Simulation summary

According to HSE06 hybrid DFT, orthorhombic Sr$_3$TaN$_3$ in Cmcm has a calculated minimum direct band gap of 1.744 eV.
At the HSE06+D3(BJ) level, orthorhombic Al$_2$NP in Pmma (remark: doubtful: the cells may differ in a second way, such as a distortion that only some of them made, so their differences needn't come from the stated change) shows a calculated minimum direct band gap of 1.130 eV.
According to r2SCAN+rVV10, As2Ga2S3Te3 in R3m (on the lattice of Sb2Ga2S3Te3) has a calculated minimum direct band gap of 0.267 eV.
In the lab, unstrained Al2SiO5 (kyanite, P-1) shows a band gap of 9.4 eV (300 K, normal-incidence specular reflectance). According to PBE0@PBE, kyanite (Al$_2$SiO$_5$) (uniaxial strain ε = -2.4% along [100]) has a calculated minimum direct band gap of 8.734 eV.
According to DFT (PBEsol), cubic SrZrO3 in Pm-3m has a calculated minimum direct band gap of 3.562 eV.
At the SCAN0 level, GaAl6Sb4As3 in R3m shows a calculated minimum direct band gap of 1.773 eV.
At the M08-SO level, ZrTi2Pt3Si3 in P3m1 shows a calculated minimum direct band gap of 4.288 eV.
According to PBE0, orthorhombic InAl$_3$As$_3$P in Amm2 (under +4.5% shear between [100] and [001]) has a calculated minimum direct band gap of 2.457 eV and a median photon energy of the optical transitions of 5.787 eV.
According to HSE06 hybrid DFT, tetragonal KAlSe$_2$ in I4/mcm ((001) in-plane biaxial strain of +2.4%) has a calculated minimum direct band gap of 3.903 eV, a median photon energy of the optical transitions of 7.218 eV, a total energy per atom referenced to zero strain of 4.542 meV atom⁻¹ and a mean in-plane stress σ$_∥$ (positive = tensile) of 1.114 GPa.
At the HSE06 hybrid DFT level, 6H-Ba$_3$SrTa$_2$O$_9$ shows a calculated minimum direct band gap of 5.828 eV.
At the evGW0@r2SCAN level, rhombohedral PbZrO$_3$ in R-3 shows a calculated minimum direct band gap of 4.861 eV.
According to HSE06+D3(BJ), C4H3BrN2 in P21/c (at 1 GPa) has a calculated minimum direct band gap of 4.502 eV.
According to HSE06 hybrid DFT, monoclinic LiAs$_3$O$_8$ in C2/m ((001) plane strained biaxially by +3%, remaining dimensions unchanged) has a calculated minimum direct band gap of 2.724 eV.
According to vdW-DF3-opt2, rhombohedral NaCdF$_3$ in R3c has a calculated minimum direct band gap of 3.420 eV.
According to r2SCAN meta-GGA, monoclinic Cd$_2$Al$_2$SiGeO$_8$F$_2$ in C2 has a calculated minimum direct band gap of 3.394 eV.
When unstrained BaZrO3 (cubic perovskite, Pm-3m) is measured, the smallest direct gap is 5.3 eV (Gamma-Gamma). At the HISS level, cubic BaZrO3 in Pm-3m (-1% biaxial strain in the (110) plane) shows a calculated minimum direct band gap of 5.760 eV.